A neutral Vac_P center (site 5 of 7) in Ga6Al2NP7 in Pm, monoclinic (32-atom cell) was studied in r2SCAN+D4 (remark: doubtful), where its net spin moment of the cell equals 0.334 μB and its largest spin moment on one atom equals 0.059 μB.

A Co_Ti center in α-PbO2-type TiO2 (12.5% Co) was studied in optPBE-vdW, where its net spin moment of the cell equals 0.998 μB and its largest spin moment on one atom equals 0.612 μB.

Within DFT-r2SCAN, a neutral Al-on-P antisite (site 1 of 3) in Ga6Al2P3As5 in Pm (32-atom cell) (remark: doubtful: the moment doesn't fit the electron count, so bands are partly filled on this k-mesh) is found to have a net spin moment of the cell of 0.593 μB and a largest spin moment on one atom of 0.087 μB.

An As_S center (site 4 of 6) in ordered SnS1.5Se0.5 in P3m1, trigonal (1 in 18) was studied in r2SCAN+D3(BJ), where its net spin moment of the cell equals 1 μB and its largest spin moment on one atom equals 0.296 μB.

A Co_Al center in D0c Pt3Al (1 in 8) was studied in DFT (LDA) (remark: doubtful), where its net spin moment of the cell equals 3.443 μB.

Within DFT-r2SCAN, a neutral Vac_Cl center (1-fold site) in MnCl4 in P2/c, monoclinic (30-atom cell) is found to have a net spin moment of the cell of 19 μB and a largest spin moment on one atom of 3.604 μB.

Within r2SCAN+rVV10, a Cd_Cr center in CrAuF6 in R-3, rhombohedral (1 in 4) is found to have a net spin moment of the cell of 6 μB and a largest spin moment on one atom of 1.898 μB.

Within r2SCAN+rVV10, Mo2CrS2Se4 in P3m1, trigonal (remark: doubtful: the moment doesn't fit the electron count, so bands are partly filled on this k-mesh) is found to have a net spin moment of the cell of 8.125 μB and a largest spin moment on one atom of 2.366 μB.

Within rMGGAC, a neutral Vac_Al center (site 2 of 2) in In3GaAl2P6 in Pm, monoclinic (24-atom cell) (remark: doubtful: the moment doesn't fit the electron count, so bands are partly filled on this k-mesh) is found to have a net spin moment of the cell of 0.775 μB and a largest spin moment on one atom of 0.321 μB.

Y substituting for La in La3MnAlS7 in P63 (1 in 6) was studied in TASK (remark: not the ground state), where its net spin moment of the cell equals 9.997 μB and its largest spin moment on one atom equals 4.486 μB.

Within rVV10, a Sn_Nb center in NbVO5 in C2/m, monoclinic (1 in 6) is found to have a net spin moment of the cell of 1 μB and a largest spin moment on one atom of 0.527 μB.

A Hg_Li center (site 3 of 4) in Li4CuCl5 in R3m, rhombohedral (1 in 16) was studied in DFT-r2SCAN, where its net spin moment of the cell equals 1 μB and its largest spin moment on one atom equals 0.237 μB.